DFT (r2SCAN) run on YbYAl6(BO3)8 [R32] finished: absolute energy difference between the majority- and minority-spin VBMs = 0.00 eV
r2SCAN+U run on Ba₃CeU₂O₉ [P3m1] finished: absolute energy difference between the majority- and minority-spin VBMs = 0.46 eV
r2SCAN+U run on CoPaF6 [R-3] finished: absolute energy difference between the majority- and minority-spin VBMs = 2.85 eV
DFT (r2SCAN) run on GdLu(PO₄)₂ [I4̄m2] finished: absolute energy difference between the majority- and minority-spin VBMs = 0.01 eV